Calculated properties

| compound | symmetry | system | method | density of states within about 0.4 eV of the Fermi level [states/eV per atom] |
|---|---|---|---|---|
| Rh6CaAs4 | P-6m2 | substitutional Ge impurity at the As site (9-fold site), 1 out of 12 | MS0 | 0.444 |
| La2Pd4Ge3As | P4mm | neutral La vacancy (next to 4 As, 4 Ge and 8 Pd), 30-atom cell | HSE06 | 0.420 |